Computed values

Compound & Symmetry & Functional & Electron effective mass m* [m₀] \\
\hline
C2H12Cl4N6Zn & P-1 & r2SCAN+rVV10 & 0.62 \\